DFT results

compound; symmetry; theory; result; experiment
zinc blende AlP; -; GW (G0W0 from PBE); computed Eg 2.40 eV; band gap 2.45 eV (300 K, indirect)
InGaScAlO6; R3, no. 146; PBEsol; average electron effective mass 0.35 m₀; -